Calculated properties

## zinc-blende ZnS (space group F-43m), fluorine incorporated on the sulfur sublattice (FS), with the pure elements as reservoirs
r2SCAN with HSE06 band edges results
remark: not checked against measurements
formation energy with Fermi level in mid gap: -0.90 eV
most stable charge with Fermi level in mid gap: 1 e